Fe2Mo (10-10) surface [#194], 12.0 Å thick film
functional: r2SCAN
remark: doubtful
net moment: 1.77 μB/atom

Ag2Cu3F8 (110) surface [#12], 10.2 Å thick film
functional: PBEsol
net moment: 0.23 μB/atom

σ-nickel pyrophosphate (010) surface, 4.9 Å thick film
functional: PBEsol
remark: not the ground state
net moment: 0.36 μB/atom

RuRhNi2Cu8 [I4/mmm]
functional: mBEEF
net moment: 0.23 μB/atom

Hf2Ti2VSe10 [C2/m], sheet, 2 layers
functional: rVV10
net moment: 0.09 μB/atom

NiAlS2 (110) surface [#122], 3.7 Å thick film
functional: LDA
net moment: 0.25 μB/atom

FeB4 (iron tetraboride) [#194], (10-10)-oriented surface, 7.4 Å thick film
functional: r2SCAN
net moment: 0.19 μB/atom

Pt2NiCu5 [#160]
functional: PBEsol
net moment: 0.08 μB/atom